Computed values

Compound	Space group	Theory	Result
Sc2Pd2HgAu	Amm2	PET-MAD-S 1.6 (machine-learned potential)	lowest zone-center optical phonon frequency (negative if imaginary) 24.56 1/cm
Sr2Ca2Mg2AsP3	Cm	DFT (LDA)	volume 23.7 Å3/atom
CMn2	P-3m1	r2SCAN+SOC	net spin moment 1.70 Bohr magnetons per atom
YCO3F	P-62m	r2SCANh	calculated energy band gap 6.30 eV